First-principles data

[SevenNet-l3i5 (machine-learned potential)] CrTi2 [Cmcm, No. 63], -1% equibiaxial strain in (001): lowest q = 0 optical phonon frequency ν_opt (minus sign if imaginary) = 114.8 cm-1
[r2SCAN meta-GGA] Ti2Cr3Mo [R-3m]: density of states within about 0.4 eV of the Fermi energy = 0.628 states/eV per atom, maximum phonon frequency at Γ (simulation cell) = 399.7 cm-1, mixing energy relative to TiCr2 and TiMo2 in the Fd-3m structure = 24.41 meV/atom
[DFT (PBEsol)] BiZn2Sr2SbF2 [P4mm, No. 99]: mean atomic volume = 22 A^3/atom
[HSE06 hybrid DFT] Ca2NaRbAsSb [P4mm, No. 99]: theoretical band gap = 1.5 eV